Computed values

crystal; symmetry; system; method; remark; result
tetragonal PtCo₂FeN; P4/mmm; at 6 GPa; HSE06; -; total magnetic moment per atom 1.40 μB per atom
Sr2Ti3O8; C2/m; -; HSE06; -; "theoretical lowest direct bandgap 4.644 eV; median optical transition energy 8.628 eV"
C5H8Cl8Ta2O5; P21/c; -; r²SCAN+D3(BJ)-ATM; doubtful; directionally averaged hole effective mass (harmonic mean) 8.738 m_e
Cu2CrI6; R3; -; LDA; -; total magnetic moment per atom 0.29 μB per atom